Calculated properties

zirconium tantalum boride (Zr2TaB6) (P6/mmm) by a learned potential, quasi-harmonic to first order, on a structure that the potential relaxed and DFT didn't → αc (300 K, MLIP) 7.0 ×10⁻⁶ K⁻¹